Simulation summary

At the r2SCAN level, Lu2O2Se [P63/mmc] shows a number of electrons in occupied 5d states per Lu atom of 1.3, a VBM-referenced center of mass of the occupied Lu 5d partial DOS of -3.79 eV, a number of electrons in occupied 4f states per Lu atom of 14, a VBM-referenced center of mass of the occupied Lu 4f partial DOS of -3.75 eV, a number of electrons in occupied 2p states per O atom of 4.9 and a VBM-referenced center of mass of the occupied O 2p partial DOS of -3.95 eV. According to r2SCAN+rVV10, Pb₃Bi₂Po₂S₄ [R-3m, No. 166] has a minimum Pb–S interatomic distance of 2.98 angstrom, a minimum Bi–S interatomic distance of 3.01 angstrom and a minimum Bi–Po interatomic distance of 3.10 angstrom.